First-principles data

## PtIrGeSi(010) surface (P21/m, No. 11), 5.4 Å thick
DFT (LDA) results
work function: 4.99 eV